HSE06 on r²SCAN geometries run on CaF2 (space group Fm-3m), slip by [100] on (001), between atomic planes 1.36 Å apart (remark: not checked against measurements) finished: unstable SFE with out-of-plane relaxation only = 894 mJ/m²
DFT-r2SCAN run on InGaZnO4 in a low-density amorphous state at 4.75 g/cm³, O atom (bonded to 1 Ga and 2 Zn at 1.82 to 1.96 Å), defect-free, quenched sample 5 (remark: such values missed their lab check; a learned potential made the glass) finished: ¹⁷O quadrupole coupling constant (C_Q) = -4.95 MHz, EFG tensor asymmetry = 0.81
r²SCAN+rVV10 run on bare Mo(110), reaction [C6H17N2Si]* + Mo(CO)6 → [C6H17N2Si]Mo(CO)5* + CO at a full inhibitor layer of bis(dimethylamino)dimethylsilane (bound by SiMe2(NMe2)2 → SiC6H17N2* + ½ H2; 2.0 per nm²), 1.54 nm² cell (remark: not checked against measurements; other bonds change too) finished: ΔE, separated reactants → adsorbed products = 0.23 eV, overall reaction energy, separated reactants to separated products = 0.38 eV
r²SCAN+rVV10 run on a-SiO2 (4.1 OH/nm²), reaction [CH3O3S]* + Hf(NMe2)4 → NMe2* + [CH3O3S]Hf(NMe2)3 (Hf(NMe2)4 = tetrakis(dimethylamido)hafnium) at a full inhibitor layer of methanesulfonic acid (bound by MeSO3H + OH* → CH3SO3* + H2O; 3.4 per nm²), less one molecule per cell,, 1.45 nm² cell (remark: not checked against measurements; a higher saddle may lie on the way; an unconfirmed saddle; one patch of a glass that a learned potential made; the slab has a lower form) finished: apparent activation energy relative to the separated reactants = -0.56 eV, surface reaction barrier starting from the adsorbed state = 0.29 eV
DFT-r2SCAN run on Si-I, cobalt interstitial finished: dNN(Co–Si) at q = +1 = 2.38 Å
LC-ωPBE-D3(BJ)/SMD//B3LYP-D4 with no outer waters and a literature proton hydration energy run on formation of [MoO3Cl2(H2O)]²⁻(aq) and H⁺(aq) from [MoO2Cl2(OH)(H2O)]⁻(aq) (remark: the same calculation in ωB97M-V/SMD missed its lab check; the method's mean absolute error on like measurements is 4.1 log units) finished: −log Ka at 25 °C = 9.1
a collision-limit estimate on r²SCAN-D4//PBE0-D3(BJ) run on gas-phase reaction CF2 → CF + F (remark: not checked against measurements) finished: log₁₀ of the upper-bound high-pressure-limit rate coefficient in s⁻¹ at 200 °C = -39.7, log₁₀ of the upper-bound high-pressure-limit rate coefficient in s⁻¹ at 300 °C = -29.8, log₁₀ of the upper-bound high-pressure-limit rate coefficient in s⁻¹ at 400 °C = -22.9
r²SCAN+rVV10//rev-vdW-DF2 run on reaction CoCp2* + O* → Co(cyclo[CCHCHCHCH])(Cp)* + OH* on Co(0001) (remark: the same calculation in rev-vdW-DF2 missed its lab check) finished: activation energy relative to the separately adsorbed reactants = 0.53 eV
r²SCAN on HSE06 geometries run on zinc-blende Si0.5Ge0.5, pair made of a silicon vacancy and a germanium vacancy, an ordered alloy, charge -3, spin 1/2, about C1 symmetry, nucleus: Si with 3 Ge at 2.41 to 2.51 Å, 4.28 Å from the atom with the most spin (remark: sensitive to the k-mesh; rough, as it's sensitive to the k-mesh; the isotropic part lacks core polarization) finished: ²⁹Si Fermi contact term = -77.7 MHz, axial component b of the ²⁹Si hyperfine tensor (A∥ = a + 2b) = -6.02 MHz
LAK on r²SCAN geometries run on amorphous mixed oxide of indium, gallium and zinc in the atomic proportions 1:1:2, Zn atom (bonded to 4 O at 1.91 to 2.05 Å), defect-free, quenched sample 6 (remark: such values missed their lab check; a learned potential made the glass) finished: ⁶⁷Zn quadrupole coupling constant (C_Q) = -17.4 MHz
DFT-r2SCAN run on 2H-WS2 (space group P6_3/mmc, #194), pair made of the hydrogen interstitial and a nitrogen-for-sulfur substitution, 2H polytype, at the measured lattice, charge 0 finished: average net Bader charge of 3 tungsten atoms at a distance of 2.4 Å from the defect centre = 1.49 e, average net Bader charge of 6 sulfur atoms at a distance of 3.1 Å from the defect centre = -0.70 e, Bader partial charge q on one sulfur atom lying 3.2 Å from the defect center = -0.67 e, average net Bader charge of 3 sulfur atoms at a distance of 3.5 Å from the defect centre = -0.70 e, Bader partial charge q on one tungsten atom lying 4.0 Å from the defect center = 1.37 e
DFT-r2SCAN run on a-In-Ga-O (cation ratio In:Ga = 1:1), Ga atom (bonded to 5 O; to 4 O without the defect; 3.49 Å from the defect) at interstitial H (charge -1; as H on metal; nearest metals In at 1.7 Å, In at 2.0 Å, Ga at 3.2 Å, Ga at 3.5 Å and In at 3.5 Å) (remark: such values missed their lab check; a learned potential made the glass; usually not the lowest form at this charge; includes a lasting rearrangement of the glass) finished: ⁷¹Ga NMR quadrupolar coupling parameter C_Q = -9.1 MHz, EFG tensor asymmetry = 0.13
r²SCAN on r²SCAN+rVV10 geometries run on NiAl(110) (clean surface), C atom (bonded to H, O and 2 C) of intact adsorbed iPrOH, coverage 1.08 per nm² finished: C Bader charge (ground state) = 0.38 e
DFT-r2SCAN run on wurtzite GaN, (0001) film at -3% biaxial strain (remark: the same calculation in r2SCAN+rVV10 missed its lab check) finished: ion-clamped dielectric constant perpendicular to c = 5.16, ε∞ (E ∥ c) = 5.58
rev-vdW-DF2 run on the reaction CH3CH2C* → CH3CHC* + H* on Ru(0001) finished: C-H bond length in the transition state (breaking bond) = 1.60 Å, rigid-slab imaginary frequency at the first-order saddle point, given as a positive number = 809 cm-1, net Bader charge on the adsorbate in the activated complex = -0.48 e, zero-point energy correction to the forward activation energy = -0.15 eV
PBEsol + Boltzmann transport with electron-phonon scattering run on NaCl-type BiY (remark: the same calculation in r2SCAN missed its lab check; without dispersion, so weakly bound layers or chains may lie too far apart) finished: phonon contribution to the electrical resistivity at 295 K = 20.1 uOhm cm, electron mean free path at 295 K, ρλ/ρph = 25.7 nm
r²SCAN+rVV10 run on one Cr atom on suspended single-layer 1H-MoTe2 containing one Mo vacancy, where it lands finished: Bader charge of Cr = 0.80 e, Hirshfeld spin moment of Cr = 3.86 μB, total magnetic moment = 2 μB, d_min(Cr–Te) = 2.54 Å
PBE0-D3(BJ)//ωB97X-D3(BJ) run on gas-phase dissociation GeMe3(NEt2) → GeMe2(NEt2) + CH3 (remark: not checked against measurements) finished: bond dissociation energy (BDE) at 0 K = 3.16 eV
DFT-r2SCAN run on Al3Ta (space group I4/mmm), interstitial Al, D022 structure (remark: this method missed its lab check on diffusion in compounds) finished: Em in the basal plane = 1.21 eV, activation enthalpy of diffusion perpendicular to c, ΔHf + ΔHm, at stoichiometry and 300 °C = 5.33 eV, migration energy along the c axis = 1.78 eV, c-axis diffusion activation energy Q, E_f + Em, stoichiometric composition at 300 °C = 5.90 eV
r²SCAN-D4//ωB97X-D3(BJ) run on gas-phase TiF4(NH3) fragmentation yielding TiF4 and NH3 (remark: not checked against measurements) finished: bond dissociation energy (BDE) at 0 K = 0.76 eV
scalar-relativistic r²SCAN run on pair of neutral S and Xe atoms in vacuum, lowest electronic state found finished: E_HOMO at R = 2 Å = -5.48 eV, E_HOMO at R = 2.2 Å = -5.56 eV, E_HOMO at R = 2.4 Å = -5.63 eV, E_HOMO at R = 2.6 Å = -5.82 eV, E_HOMO at R = 2.8 Å = -5.92 eV, E_HOMO at R = 3 Å = -6.04 eV
ωB97X-D3(BJ) run on gaseous NbMe5⁺, doublet, cation of: pentamethylniobium finished: Hirshfeld charge of the niobium atom = 0.94 e, least positive Hirshfeld charge on one methyl ligand = -0.03 e, most positive methyl ligand charge (Hirshfeld) = 0.16 e, Hirshfeld atomic spin population of niobium = 0.06, Hirshfeld spin population per methyl ligand (minimum value) = 0.02, maximum Hirshfeld spin on an individual methyl ligand = 0.82
ωB97X-D3(BJ) run on gaseous CCl⁺, singlet, cation of: chloromethylidyne radical finished: zero-point energy = 0.076 eV, harmonic vibrational frequency = 1231 cm-1
PBE0-D3(BJ)//ωB97X-D3(BJ) run on gaseous CCl2Br2, name: dibromodichloromethane finished: VIE = 10.24 eV